Computed values

[PBE] WHfN₂ (P4/mmm, no. 123), same cell size and shape as HfNbN₂: D(E) averaged from about 0.2 eV below to about 0.2 eV above E_F = 0.563 states/eV per atom, avg. Fermi velocity v_F = 6.060 10⁵ m/s
[rSCAN] InB₃N₃As (P3m1, no. 156): D(E) averaged from about 0.2 eV below to about 0.2 eV above E_F = 0.140 states/eV per atom
[PBE] NiRu (Cmmm, no. 65): D(E) averaged from about 0.2 eV below to about 0.2 eV above E_F = 1.887 states/eV per atom, avg. Fermi velocity v_F = 2.664 10⁵ m/s
[MS2] V₂OTeI₂ (P4mm, no. 99), pressure: 2 GPa: D(E) averaged from about 0.2 eV below to about 0.2 eV above E_F = 0.728 states/eV per atom
[PBE] Zr₂NbAlH₆ (Amm2, no. 38), pressure: 1.5 GPa: D(E) averaged from about 0.2 eV below to about 0.2 eV above E_F = 0.298 states/eV per atom
[LDA] TiPbN₂ (R3̄m, no. 166), pressure: 4 GPa: D(E) averaged from about 0.2 eV below to about 0.2 eV above E_F = 0.131 states/eV per atom
[PBE] TiP (titanium monophosphide) (P6₃/mmc, no. 194): D(E) averaged from about 0.2 eV below to about 0.2 eV above E_F = 0.359 states/eV per atom
[PBEsol] Al₄MoTi (Amm2, no. 38): D(E) averaged from about 0.2 eV below to about 0.2 eV above E_F = 0.655 states/eV per atom